Calculated properties

When V6SnGe (Pm-3) is calculated with r2SCAN, the volume is 14.2 A^3/atom.
We ran HSE06 on wadsleyite (dimagnesium silicate) ((001) plane strained biaxially by +2.4%) and found that its theoretical bandgap energy is 6.37 eV. Experimentally, unstrained Mg2SiO4 (forsterite, Pnma) has a band gap of 8.7 eV (300 K, normal-incidence specular reflectance).
We ran PET-OMat-S (machine-learned potential) on magnesium germanide (MgGe2) (R-3m) and found that its elastic constant C44 is 24.57 GPa, its Poisson's ratio ν_H in the Hill approximation is 0.256, its v_L (polycrystal) is 4.396 km s⁻¹, its polycrystalline transverse sound velocity is 2.518 km s⁻¹ and its Θ_D (elastic) is 300.0 K.
When the Ti-Co-Al compound TiCo2Al2 (R3m) is calculated with PBEsol+DMFT, the largest local d moment surviving at long times in the paramagnet is 0.384 μB, the max. d-shell μ_inst is 1.650 μB and the ratio of the quasiparticle effective mass to the band mass is 1.580.
When Hf6VSb2 (P-62m) (at 6 GPa) is calculated with PBEsol, the volume is 19.7 A^3/atom.
We ran PBEsol on magnesium cadmium zinc sulfide (Mg2CdZnS4) (P3m1) ((0001) plane strained biaxially by +1.2%) and found that its theoretical lowest direct band-gap energy E_dir is 1.870 eV.
We ran PBEsol on calcium iron nitride (Ca2FeN2) (C2/m) (remark: not the ground state; doubtful: the average over energy may be far from the value at the Fermi level itself, and can even change the other way) and found that its density of states within about 0.2 eV of the Fermi energy is 0.231 states/eV per atom.
We ran PBEsol on ZrSnSi2O8 (I-4) (-1.5% biaxial strain in the (001) plane) and found that its theoretical lowest direct band-gap energy E_dir is 3.108 eV.